formula; space group; case; functional; result
PdPtIn2; P-3m1; (02-21) surface; r2SCAN; specific surface energy 1.1 J/m2
rhombohedral Pd₅Be₄P; R3̄m; -; r2SCAN; total magnetic moment per atom 0.0 μB per atom